{"formula": "adsorbate-free hexagonal-phase La2O3(0001)", "case": "ordered monolayer of the phosphonic acid C12H27O3P (R-PO(OH)2 → RPO3H* + H*, R = dodecyl, H* on a surface anion), 4.99 molecules per square nanometre, with 2 in the computational cell", "xc": "rev-vdW-DF2", "remark": "protons moved, so the layer isn't quite the equation's product; includes a rearrangement of the surface", "number of gauche defects in the tails [per cell]": 0, "average number of bonds anchoring the adsorbate to the surface [per molecule]": 5, "average O–La bond length (molecule–surface) [Å]": 2.66}
{"formula": "antipolar o-Hf0.5Zr0.5O2 (Pbca) with 3.12% anion-site N doping compensated by V_O on 1.56% of O sites", "case": "lattice-matched to the polar phase's (111) plane under -2% biaxial strain, own minimum-energy orientation, cation disorder from a single Hf16Zr16O61N2 SQS", "xc": "r2SCAN", "remark": "not checked against measurements", "shortest edge length of the pseudo-cubic unit cell [Å]": 5.014, "bpc (apc ≤ bpc ≤ cpc) [Å]": 5.063, "longest pseudocubic lattice constant [Å]": 5.212}
{"formula": "heavily silicon-doped GaAlAs2 (P-4m2) with 12.5% gallium-site substitution (1.4×10²¹ cm⁻³)", "case": "ordered alloy, periodically repeated neutral dopants, lattice constants fixed at the undoped r2SCAN values, no SOC", "xc": "r2SCAN", "remark": "not checked against measurements", "Ec(Γ) − E_CBM in the undoped host [eV]": 0.074, "change from undoped to doped in the band-edge-referenced energy of the conduction valley at k = 0 [eV]": -0.024, "energy of the conduction valley at 0.94 along Γ→M above the CBM, undoped host [eV]": 0.303, "doping-induced change in the energy of the electron valley at 0.94 along the Γ→M line above the conduction band edge [eV]": 0.045}
{"formula": "Ni interstitial in a-LaAlO3", "case": "averaged over the lowest-energy site in each cell", "xc": "PBEsol on r2SCAN geometries", "remark": "not checked against measurements; a learned potential made the glass; this method may prefer other sites", "(+3/+2) charge transition level above the VBM [eV]": 0.44, "(+2/+1) charge transition level above the VBM [eV]": 1.73}
{"formula": "clean Ge(111)-(2×2) adatom reconstruction", "case": "reaction SiH2I2(g) → SiH2I* + I* (dissociative adsorption; SiH2I goes to the Ge rest atom and I to the Ge adatom) at an adatom and the nearest rest atom (bare Ge and bare Ge), surface cell area 1.66 nm²", "xc": "transition-state theory on rev-vdW-DF2//r2SCAN+rVV10", "remark": "r2SCAN+rVV10 missed its lab check on barriers", "log10 r (r in s⁻¹ per free site), from the gas phase at 1 Torr and 300 °C": 2.3, "log10 r (r in s⁻¹ per free site), from the gas phase at 1 Torr and 400 °C": 2.0, "log10 r (r in s⁻¹ per free site), from the gas phase at 1 Torr and 500 °C": 1.8, "lg(k/s⁻¹), adsorbed state → TS, at 300 °C": 10.1, "lg(k/s⁻¹), adsorbed state → TS, at 400 °C": 10.4, "lg(k/s⁻¹), adsorbed state → TS, at 500 °C": 10.6}
{"formula": "Ru diffusion along the Σ9 (221)[1-10] symmetric tilt grain boundary in fcc Ir", "xc": "RPBE", "remark": "the same calculation in r2SCAN missed its lab check", "Q ∥ [1-10] (incl. any defect formation) [eV]": 2.75, "Q ∥ [11-4] (incl. any defect formation) [eV]": 2.90}
{"formula": "amorphous oxide with a metal composition of In:Ga:Zn = 1:2:1", "case": "O atom (bonded to 1 In and 2 Ga; to 2 In and 2 Ga without the defect; 3.12 Å from the defect) at an O vacancy (charge +2; the missing O was bonded to 1 In, 1 Ga and 1 Zn; nearest metals Zn at 2.4 Å, Ga at 2.8 Å, In at 2.9 Å, Ga at 3.1 Å and Ga at 3.2 Å)", "xc": "r2SCAN", "remark": "such values missed their lab check; a learned potential made the glass; the sign means little, as η is near 1", "¹⁷O quadrupolar coupling constant C_Q [MHz]": -2.80, "quadrupole asymmetry parameter η": 0.97}
{"formula": "monoclinic ZrO2", "sg": "P21/c", "case": "vanadium (V, which isn't a vacancy) on Zr's site, charge 0, spin 1/2, about C1 symmetry, nucleus: O with 1 V at 1.76 Å and 2 Zr at 2.27 to 2.28 Å, 1.76 Å from the atom with the most spin", "xc": "HSE06", "¹⁷O HFC principal value Aii (lowest in magnitude) [MHz]": 2.76, "¹⁷O A-tensor eigenvalue of intermediate magnitude [MHz]": 7.38, "¹⁷O HFC principal value Aii (greatest in magnitude) [MHz]": 15.4, "core contribution to the ¹⁷O Fermi contact term [MHz]": -7.54}
{"formula": "hydroxylated wz-ZnO(0001) (5.6 μ-OH nm⁻²)", "case": "F atom (bonded to Zn of the surface; accepting 2 H bonds from O) of reacted NF3 (split into NO (with O from the slab, on O) and 3 × F (on Zn)), adsorbed at a surface density of 0.92 × 10¹⁴ per cm²", "xc": "HSE06 ΔSCF on r2SCAN+rVV10 geometries", "remark": "not checked against measurements; the slab has an unscreened polarization field; other products may be lower", "F 1s XPS chemical shift referenced to the F atom bonded to N in the free NF3 molecule [eV]": -7.33}
{"formula": "Co/Si-terminated CoSi2(110) with one Co atom 3.8 Å below the surface replaced by Sb", "xc": "rev-vdW-DF2", "z(Sb) − z(top atoms of clean surface) [Å]": -3.51, "Sb displacement from the ideal lattice site [Å]": 0.28, "shortest Sb–Si distance [Å]": 2.66, "Bader net atomic charge Q(Sb) [e]": -0.33, "max. host atom displacement [Å]": 0.66}
{"formula": "Ga interstitial in a-La2Si2O7", "case": "averaged over the lowest-energy site in each cell", "xc": "HSE06 on r2SCAN geometries", "remark": "not checked against measurements; a learned potential made the glass", "(+3/+1) charge transition level above the VBM [eV]": 3.67, "(+1/0) charge transition level above the VBM [eV]": 4.67}
{"formula": "alpha-quartz SiO2", "sg": "P3_221, #154", "case": "C substitutional on O complexed with a Li interstitial (C_O–Li_i), M_tot = 1 μ_B at q = +2, M_tot = 2 μ_B at q = +1, metastable state at q = +1", "xc": "HSE06", "remark": "one charge is never the lowest (negative U); the pair isn't bound at some charges", "ΔQ (+2/+1) [amu^½ Å]": 8.85, "maximum atomic displacement between charge states +2 and +1 [Å]": 1.05}